Calculated properties

| Crystal | Case | Functional | Remark | ¹⁷O NMR quadrupolar coupling parameter C_Q [MHz] |
|---|---|---|---|---|
| reduced-density amorphous InGaZnO₄ (ρ = 5.53 g cm⁻³) | O atom (bonded to 3 In and 1 Ga; 3.38 Å from the defect) at interstitial H (charge -1; as H on metal; nearest metals In at 1.8 Å, In at 2.1 Å, Zn at 2.9 Å, In at 3.4 Å and In at 3.5 Å) | HSE06 on r²SCAN geometries | such values missed their lab check; a learned potential made the glass; usually not the lowest form at this charge | -2.79 |
| amorphous In-Ga-Zn oxide (In:Ga:Zn = 2:2:1) | O atom (bonded to 1 In, 2 Ga and 1 Zn; 2.32 Å from the defect) at interstitial H (charge -1; as H on metal; nearest metals Ga at 1.6 Å, In at 1.9 Å, Ga at 2.7 Å, Zn at 3.1 Å and Ga at 3.2 Å) | LAK on r²SCAN geometries | such values missed their lab check; a learned potential made the glass; usually not the lowest form at this charge | -2.57 |